Computed values

compound; method; step-descent barrier [eV]; log10 of the island density in cm⁻²; fraction of the seed layer still exposed at 1 ML [%]; fraction exchanged into the seed [%]
Ag deposited on strained Pd(100) (ε = +2%) at 252 K with a flux of 0.01 ML/s; VASP (PBE); 0.491; 12.85; 18.3; 0.0